Simulation summary

Hg2Zn2SSe3 (Pm) / Stillinger-Weber (force field) / B0 66 GPa
SrEu3O4 (#221) / LDA+U / maximum spin magnetic moment on a single atom 6.734 μB
Ce4AuPdCu2 (#47) / MACE-MPA-0 (machine-learned potential) / cell volume per atom 21.5 Å³ per atom
ZnAl2O4 (#139) / AM05 (remark: doubtful: it includes the strain energy of another functional's geometry) / ΔEf -1.41 eV/atom; vs experiment: ZnAl2O4 (cubic, Fd-3m): formation enthalpy = -2071.1 kJ/mol (298 K)
Au4PF (#215) / PBE+D3(BJ) / cell volume per atom 22.5 Å³ per atom
VO2 (#141), fixed HfO2 cell / RPBE / magnetic moment 0.33 μB per atom
CuGaTi2Se6 (#123) / PBE / volumetric mass density 4.787 g/cm³ / average distance from each atom to its closest neighbor 2.667 Å / a 4.974 Å / c lattice constant 9.854 Å / average Se-site bond length (2 nearest neighbors) 2.488 Å
MgZnSe2 (#31) / PET-OMat-S (machine-learned potential) / ΔEf -0.97 eV/atom
VHf2S3Se3 (#156) / PBE+D3(BJ) / ΔEf -1.27 eV/atom
Sn3Ge3N8 (Pm), -2.25% biaxial strain in the (001) plane / PBEsol / longest Sn bond length in the first coordination shell 2.114 Å / strain along the (001) plane normal 1.666 %
Mo2SSe3 (P3m1), +2% biaxial strain in the (0001) plane / r2SCAN+D3(BJ) / electron effective mass m* 0.63 m₀
VNiSi (#216), +3.38% shear deformation between [001] and [110] / r2SCAN / electronic DOS in a window of about ±0.2 eV centered on the Fermi energy 1.087 states/eV per atom / average Fermi velocity 1.532 10⁵ m/s / spin polarization near EF 95.12 % / maximum spin magnetic moment on a single atom 0.948 μB